half-Heusler TiPdSn [F-43m] | DFT-r2SCAN | D_calc: 7.71 g/cm³ | decomposition energy (negative if stable): -105 meV per atom | cohesive energy: 4.63 eV per atom